First-principles data

DFT (r2SCAN) run on K4Cs (space group C2/m) finished: DOS at the Fermi level = 0.834 states/eV per atom
DFT (PBE) run on HfSeTe (space group P3m1), nanosheet, 3L finished: DOS at the Fermi level = 0.221 states/eV per atom
DFT (PBEsol) run on CoPdSi2 (space group P21) finished: DOS at the Fermi level = 0.442 states/eV per atom
DFT-LDA run on VSeTe (space group P-3m1), sheet, 1 layer finished: DOS at the Fermi level = 0.688 states/eV per atom, spin polarization P close to the Fermi level = -2.66 %, largest local magnetic moment (spin contribution) = 0.553 μ_B
AM05 run on NiSi (space group Pmmn) finished: DOS at the Fermi level = 0.272 states/eV per atom, ⟨vF⟩ = 5.783 10⁵ m/s
DFT (PBE) run on Ni2GeSi (0 0 1) surface (space group P21/m), film 5.8 angstroms in thickness (remark: doubtful) finished: DOS at the Fermi level = 0.581 states/eV per atom
DFT (PBE) run on δ′-Ti2N (1 0 1) surface (space group I41/amd), film 11.2 angstroms in thickness finished: DOS at the Fermi level = 0.805 states/eV per atom
DFT (PBEsol) run on δ1-MoN (11-20) surface, film 7.1 angstroms in thickness finished: DOS at the Fermi level = 0.701 states/eV per atom
SCAN run on WMoTe4 (space group Pm), sheet, 2 layers finished: DOS at the Fermi level = 0.152 states/eV per atom
DFT (PBE) run on gamma-Fe (0 0 1) surface, film 14.0 angstroms in thickness (remark: not the ground state; doubtful) finished: DOS at the Fermi level = 1.154 states/eV per atom, spin polarization P close to the Fermi level = -13.09 %
DFT-LDA run on Al2CuRu (1 1 0) surface (space group P4/mmm), film 8.5 angstroms in thickness (remark: doubtful) finished: DOS at the Fermi level = 0.344 states/eV per atom
PBE+D3(BJ) run on MoTaSe4 (space group Cm) finished: DOS at the Fermi level = 0.534 states/eV per atom